We ran r2SCAN+rVV10 on one CH4 molecule in non-crystalline GeSe2 (most stable site in a single supercell, center 3.43 Å from the nearest unperturbed host atom, shortest guest–host distance d(H–Se) = 2.87 Å, static) (remark: a learned potential made the glass) and found that its Bader charge q_mol of the molecule is -0.05 e, its longest intramolecular bond length is 1.094 Å, its maximum atomic displacement of the glass is 0.24 Å and its glass strain energy is 0.02 eV.